Task: estimate the r²SCAN+rVV10 result for an inhibitor layer of methanesulfonic acid (bound by MeSO3H → CH3SO3* + ½ H2) on bare TiN(100) (1.78 nm² cell, 0.6 molecules per nm²).
Answer: work function 2.84 eV

Q: What does PBEsol on rescaled r²SCAN geometries give for a freestanding [110]-oriented nanowire, 1.33 nm in diameter, of Ta [Im-3m] (36 atoms per repeat) (remark: functionals differ widely on its moments)?
A: The Fermi-level DOS per atom is 1.43 states/(eV atom).